Task: estimate the SevenNet-0 (machine-learned potential) result for MgZn4O5 (I-4m2) (-0.75% uniaxial strain along [001]).
Answer: energy relative to the unstrained cell 0.105 meV/atom and uniaxial stress, positive in tension -0.357 GPa

Q: What does LDA give for BaCs (C2/m)?
A: The density of states within about 0.2 eV of the Fermi level is 1.453 states/eV per atom.

Q: What does r²SCAN give for ordered NbAs0.5P0.5 (P1)?
A: The formation energy is -0.9 eV/atom.

Q: What does PET-OMat-S (machine-learned potential) give for YScAlN3 (Cm)?
A: The bulk modulus is 160 GPa.

Task: estimate the PET-OMAD-S (machine-learned potential) result for a sheet of SbInSe2Te (+1% in-plane biaxial strain).
Answer: energy relative to the unstrained cell 1.485 meV/atom and mean in-plane stress, positive in tension 0.809 N/m

Q: What does SevenNet-l3i5 (machine-learned potential) give for CdHg4SeTe4 (I-4)?
A: The elastic constant C44 is 17.74 GPa, the Poisson's ratio (Hill average) is 0.347, the longitudinal speed of sound in a polycrystal is 2.696 km/s, the transverse speed of sound in a polycrystal is 1.306 km/s and the elastic Debye temperature is 132.8 K.

Q: What does GGA-PBEsol give for Co2Ag (I4/mmm) (-1.2% biaxial strain in the (001) plane)?
A: The volume is 12 Å³/atom.

Task: estimate the optB86b-vdW result for ordered Ba0.75Sr0.25Si2 (Cmmm).
Answer: density of states within about 0.4 eV of the Fermi level 0.514 states/eV per atom

Q: What does AM05 give for cubic ZrO2?
A: The hole mass (harmonic mean over directions) is 0.697 m_e.

Task: estimate the PET-MAD-S 1.6+D3(BJ) (machine-learned potential) result for Bi3Te2Se (P3m1) (-1.6% isotropic strain within the (0001) plane).
Answer: energy relative to the unstrained cell 2.746 meV/atom and mean in-plane stress, positive in tension -0.830 GPa

Task: estimate the GGA-PBE result for AlBi2ScO6 (R3).
Answer: calculated smallest direct gap 1.856 eV

Task: estimate the GGA-PBEsol result for ordered Cd0.2Mg0.8O (Cm).
Answer: mean distance from the Mg site to its 4 nearest neighbours 1.982 Å